Calculated properties

compound, system, method, remark, result
a free-standing (001) film of 6 cation layers cut from polar orthorhombic (Pca21) ZrO2, "polar axis c, 1×2 cell, with 2 × (OH⁻ added on the positive face and H⁺ added on the negative face) per 53 Å² cell", r2SCAN+rVV10, not checked against measurements, mean M–(μ_2-O) bond distance on the face with positive bound charge 2.00 Å; mean Bader charge of 2-coordinate oxygen at the positively polarised face -1.29 e; mean M–(μ_3-O) bond distance on the face with positive bound charge 2.19 Å; mean Bader charge of 3-coordinate oxygen at the positively polarised face -1.28 e; mean M–(μ_4-O) bond distance on the face with positive bound charge 2.24 Å; mean Bader charge of 4-coordinate oxygen at the positively polarised face -1.38 e
unsupported 12-cation-layer Hf0.5Zr0.5O2 (001) slab cleaved from the tetragonal P42/nmc phase, "indices in the a, b, c = 3.6, 3.6, 5.2 Å setting, Hf/Zr alternating plane by plane, adsorbate-free", r2SCAN+rVV10, not checked against measurements, mean surface M–(μ_2-O) bond distance 2.02 Å; avg. Bader charge of surface O (CN = 2) -1.26 e; mean surface M–(μ_4-O) bond distance 2.24 Å; avg. Bader charge of surface O (CN = 4) -1.33 e